Calculated properties

- reaction Co(tmeda)Cl2* → Co(tmeda)Cl* + Cl* on Co(0001), tmeda: tetramethylethylenediamine: harmonic transition-state theory on optB88-vdW//rev-vdW-DF2 (remark: the same calculation in rev-vdW-DF2 missed its lab check on barriers; a bond is so stretched that an adsorbate may be little more than its pieces; the path may not begin at the reactant's pose; it probably has a faster way to split; no saddle was found on the path; further bonds break past the saddle) log₁₀ of the forward rate constant kf (s⁻¹) at 200 °C 12.3, log₁₀ of the forward rate constant kf (s⁻¹) at 300 °C 12.6, log₁₀ of the forward rate constant kf (s⁻¹) at 400 °C 12.8